Simulation summary

We ran r²SCANh on orthorhombic zirconium molybdate and found that its clamped-ion dielectric permittivity ε(∞) is 3.31, its frequency of the lowest Γ-point optical mode is 34 cm⁻¹ and its highest phonon frequency at Γ with the non-analytical term correction is 1041 cm⁻¹.
When gallium arsenate (GaAsO4) [C2221] is calculated with r²SCANh, the clamped-ion dielectric permittivity ε(∞) is 2.64, the frequency of the lowest Γ-point optical mode is 66 cm⁻¹ and the highest phonon frequency at Γ with the non-analytical term correction is 993 cm⁻¹.
We ran r²SCAN0 on SNAS (Sr3Al3NbSi2O14) and found that its clamped-ion dielectric permittivity ε(∞) is 2.91, its frequency of the lowest Γ-point optical mode is 78 cm⁻¹ and its highest phonon frequency at Γ with the non-analytical term correction is 1081 cm⁻¹.
We ran r²SCANh on tetragonal tungsten trioxide [P4/nmm] and found that its clamped-ion dielectric permittivity ε(∞) is 5.33, its frequency of the lowest Γ-point optical mode is -177 cm⁻¹ and its highest phonon frequency at Γ with the non-analytical term correction is 1077 cm⁻¹. Experiment gives WO3 (P21/c) an electronic permittivity of 5 (300 K).
When Ba2SrTeO6 [R-3] is calculated with r2SCAN meta-GGA, the clamped-ion dielectric permittivity ε(∞) is 3.63, the frequency of the lowest Γ-point optical mode is 35 cm⁻¹ and the highest phonon frequency at Γ with the non-analytical term correction is 727 cm⁻¹.
We ran PBEsol+U, on the structure from r²SCAN on Sc3VO6 [R-3] and found that its clamped-ion dielectric permittivity ε(∞) is 5.01.
We ran r²SCANh on Nd3GaO6 [Cmc21] and found that its clamped-ion dielectric permittivity ε(∞) is 3.83, its frequency of the lowest Γ-point optical mode is 71 cm⁻¹ and its highest phonon frequency at Γ with the non-analytical term correction is 670 cm⁻¹.
We ran HSE06, on the structure from r²SCAN+U on Mg2MnF6 [P-31m] and found that its clamped-ion dielectric permittivity ε(∞) is 2.05.